Q: What does r2SCAN meta-GGA give for the Mössbauer signal from 193Ir nuclei in U-Pu-Fe-Ir compound UPuFeIr (F-43m)?
A: The Ir isomer shift δ (vs. Ir metal) is 1.59 mm/s and the quadrupole splitting (QS) at the Ir site is 0.00 mm/s.

Q: What does r2SCAN meta-GGA give for RaAgF6 (R-3m)?
A: The intraband plasma frequency is 1.32 eV, the root-mean-square Fermi velocity is 1.39 ×10⁵ m/s, the ρλ is 41.3 ×10⁻¹⁶ Ω m², the ħω_p,min is 1.15 eV, the largest intraband plasma frequency is 1.61 eV and the resistivity scaling figure of merit ρλ for the best axis is 27.9 ×10⁻¹⁶ Ω m².

Q: What does r2SCAN meta-GGA give for LaScMnGe2 (lanthanum scandium manganese germanide) (I-4m2)?
A: The calculated energy gap is 0.00 eV.

Task: estimate the HSE06 hybrid DFT result for MnSc2Se2S2 (Cm).
Answer: calculated lowest direct bandgap 1.77 eV

Task: estimate the r2SCAN meta-GGA result for Pt2B (Pnma).
Answer: lightness (L*) 76, colour parameter a* 0.00, CIELAB b* 2 and chroma (C*ab) 2

Task: estimate the r2SCAN meta-GGA result for the Hf-Ir-Au-Zn compound HfIrAuZn (I-4m2).
Answer: reflectivity at 450 nm 51 %, reflectivity at 550 nm 56 %, reflectivity at 633 nm 55 % and reflectivity at 650 nm 55 %

Q: What does r2SCAN shifted to the HSE06 gap give for Na2PdS2 (sodium palladium sulfide) (Cmc2_1)?
A: The real part of the refractive index for E ∥ a at 589 nm is 3.13, the refractive index at 589 nm for light polarized along b is 2.34 and the real part of the refractive index for E ∥ c at 589 nm is 2.57.

Task: estimate the r2SCAN meta-GGA result for the Co-Al compound CoAl2 (P4/mmm).
Answer: average interband ε₂ between 800 and 2500 nm 5.8